Calculated properties

When the reaction O-[C3H9Si]* + ZrCl4 → O-ZrCl3* + [C3H9Si]Cl at a full inhibitor layer of (dimethylamino)trimethylsilane (bound by SiMe3(NMe2) + H* → SiC3H9* + C2H7N; 2.5 per nm²) on amorphous HfO$_{2}$ with 6.7 OH/nm² (surface cell area 1.19 nm², p = 10 Pa) is calculated with transition-state theory on ωB97M-V//r²SCAN+rVV10 (remark: not checked against measurements; one patch of a glass that a learned potential made; with estimated vibrations), the base-10 logarithm of the per-site net rate in s⁻¹ at 150 °C, assuming no competing reactions is -1.2, the base-10 logarithm of the per-site net rate in s⁻¹ at 250 °C, assuming no competing reactions is 1.3 and the base-10 logarithm of the per-site net rate in s⁻¹ at 350 °C, assuming no competing reactions is 1.1.
When the reaction O-[C10H23Si]* + MoO2Cl2 → O-MoOCl2(O[C10H23Si])* at a full inhibitor layer of (dimethylamino)dimethyl(octyl)silane (bound by SiMe2(nOct)(NMe2) + H* → SiC10H23* + C2H7N; 2.8 per nm²), less one molecule per cell, on amorphous SiO$_{2}$ with 4.1 OH/nm² (surface cell area 1.45 nm², p = 10 Pa) is calculated with transition-state theory on rev-vdW-DF2//r²SCAN+rVV10 (remark: not checked against measurements; one patch of a glass that a learned potential made; the product can fall back, so it assumes a further step that takes 1 s; the reference layer relaxed to a lower form; the slab has a lower form; with estimated vibrations), the base-10 logarithm of the per-site net rate in s⁻¹ at 250 °C, assuming no competing reactions is -13.4, the base-10 logarithm of the per-site net rate in s⁻¹ at 400 °C, assuming no competing reactions is -13.1 and the base-10 logarithm of the per-site net rate in s⁻¹ at 550 °C, assuming no competing reactions is -13.4.
We ran transition-state theory on optB88-vdW//r²SCAN+rVV10 on the reaction Ru(PhEt)(Et-chd) → Ru(Et-chd)* + PhEt* (Ru(PhEt)(Et-chd) = (1-ethyl-1,4-cyclohexadiene)(ethylbenzene)ruthenium) at a full inhibitor layer of butanethiol (bound by BuSH → C4H9S* + ½ H2; 6.1 per nm²), less one molecule per cell, on clean (111) surface of copper (surface cell area 1.48 nm², p = 10 Pa) (remark: not checked against measurements; a surface atom is drawn up, over an unknown barrier; from a constrained structure, not a true saddle; the final products' energy is unknown; the inhibitors move aside, over an unknown barrier; with estimated vibrations) and found that its base-10 logarithm of the per-site net rate in s⁻¹ at 150 °C, assuming no competing reactions is -25.2, its base-10 logarithm of the per-site net rate in s⁻¹ at 250 °C, assuming no competing reactions is -20.6 and its base-10 logarithm of the per-site net rate in s⁻¹ at 350 °C, assuming no competing reactions is -17.5.
When the reaction Mo(CO)6 → Mo(CO)5* + CO* at a full inhibitor layer of (dimethylamino)dimethyl(octyl)silane (bound by SiMe2(nOct)(NMe2) → SiC11H26N* + CH3*; 1.3 per nm²) on clean (110) surface of tungsten (surface cell area 1.48 nm², p = 10 Pa) is calculated with transition-state theory on rev-vdW-DF2//r²SCAN+rVV10 (remark: not checked against measurements; from a constrained structure, not a true saddle; the inhibitors move aside, over an unknown barrier; the rate leaves out the wait in a deeper state, so may be far too fast; the top may be a constrained point on the way into the layer; with estimated vibrations), the base-10 logarithm of the per-site net rate in s⁻¹ at 150 °C, assuming no competing reactions is -3.0, the base-10 logarithm of the per-site net rate in s⁻¹ at 250 °C, assuming no competing reactions is -2.5 and the base-10 logarithm of the per-site net rate in s⁻¹ at 350 °C, assuming no competing reactions is -2.2.
When the reaction Y(MeCp)3 → C18H20Y* + H* (by C-H scission, on the surface's metal atoms; Y(MeCp)3 = tris(methylcyclopentadienyl)yttrium) at a full inhibitor layer of aniline (bound by aniline → C6H6N* + ½ H2; 4.5 per nm²), less one molecule per cell, on clean (100) surface of TiN (surface cell area 1.78 nm², p = 10 Pa) is calculated with transition-state theory on r²SCAN+rVV10 (remark: not checked against measurements; a higher saddle may lie on the way; assumes that the H is carried off; no saddle was found; other bonds change too; the products lie above the transition state; with estimated vibrations), the base-10 logarithm of the per-site net rate in s⁻¹ at 150 °C, assuming no competing reactions is -9.9, the base-10 logarithm of the per-site net rate in s⁻¹ at 250 °C, assuming no competing reactions is -8.3 and the base-10 logarithm of the per-site net rate in s⁻¹ at 350 °C, assuming no competing reactions is -7.1.